Calculated properties

## gas-phase reaction between TiI₄ and SiF₂ yielding the insertion product Ti(SiF₂I)I₃
ωB97X-D3(BJ) results
Ti···I separation in the product after cleavage of this bond: 4.07 angstrom
Mayer bond index for the cleaved Ti-I bond in the product: 0.07
Mayer bond order of the new Si-I bond in the product: 1.16

## ligand redistribution Ti(CH₃)₂I₂(g) + Al(CH₃)₃(g) → Ti(CH₃)₃I(g) + Al(CH₃)₂I(g)
ωB97X-D3(BJ) results
length of the reacting Ti–I bond in the first reactant: 2.53 angstrom
Ti-I Mayer BO (reacting bond, reactant 1): 1.17
Hirshfeld atomic charge on titanium in reactant 1: 0.37 e
d(Al–C) of the reacting bond in the second reactant: 1.96 angstrom
second-reactant Mayer bond order for the Al–C bond that undergoes reaction: 1.05
Hirshfeld charge on Al in the second reactant: 0.59 e